Simulation summary

GGA-PBEsol gives a neutral calcium vacancy (V(Ca)) in triclinic Zn2CaP2 (space group No. 2) (under +1.5% of biaxial strain in the (10-10) plane, 30-atom cell, from the pure elements) an E_f of 4.31 eV.

GGA-PBEsol predicts that a neutral carbon vacancy (V(C)) (next to 4 Hf and 2 Zr) in orthorhombic ordered Hf0.5Zr0.5C (space group No. 59) (32-atom cell, from the pure elements) has an E_f of 1.26 eV.

r2SCAN+D3(BJ)-ATM gives a neutral O vacancy (site 2 of 2) in HInO2 (space group Pmn21) (32-atom cell, from the pure elements) an E_f of 4.54 eV.

PBE+D3(BJ) predicts that a neutral nitrogen vacancy (V(N)) in hexagonal Sc3NSe3 (space group No. 189) (28-atom cell, from the pure elements) has an E_f of 1.49 eV.

WC predicts that a neutral germanium vacancy (V(Ge)) (site 3 of 6) in orthorhombic SnGe3Si3 (space group No. 44) (28-atom cell, from the pure elements) (remark: doubtful: it includes the strain energy of another functional's geometry) has an E_f of 2.93 eV.

LDA predicts that a neutral niobium vacancy (V(Nb)) in hexagonal WNbTe4 (space group No. 187) (24-atom cell, from the pure elements) (remark: doubtful: it includes the strain energy of another functional's geometry) has an E_f of 2.58 eV.

GGA-PBE predicts that neutral aluminum on the indium site (Al(In)) in orthorhombic ordered Al0.25In0.5Ga0.25As0.5Sb0.5 (space group No. 25) (32-atom cell, from the pure elements) (remark: doubtful: it includes the strain energy of another functional's geometry) has an E_f of -0.45 eV.

MACE-MPA-0 (machine-learned potential) gives a neutral iridium vacancy (V(Ir)) in rutile IrO2 (24-atom cell, Ir-rich) an E_f of 2.80 eV.

GGA-PBE predicts that a neutral C vacancy (next to 5 Ta and 1 Zr) in ZrTa3C4 (space group P21/m) (32-atom cell, from the pure elements) has an E_f of 0.64 eV.

GGA-PBEsol predicts that a neutral tellurium vacancy (V(Te)) (site 2 of 5) in monoclinic ordered Hg0.8Zn0.2Te (space group No. 8) (30-atom cell, from the pure elements) has an E_f of 1.47 eV.

GGA-PBEsol gives a neutral Si vacancy (site 1 of 3) in Si6GeC5 (space group P31m) (36-atom cell, from the pure elements) (remark: doubtful: it includes the strain energy of another functional's geometry) an E_f of 3.17 eV.

GGA-PBEsol predicts that neutral niobium on the titanium site (Nb(Ti)) in orthorhombic NbTiSi4 (space group No. 38) (30-atom cell, from the pure elements) has an E_f of 0.59 eV.